Calculated properties

Q: What does r²SCAN+rVV10 give for tetragonal V<sub>3</sub>O<sub>6</sub>(PO<sub>4</sub>) [P-4]?
A: The V/N is 11.4 Å³ per atom.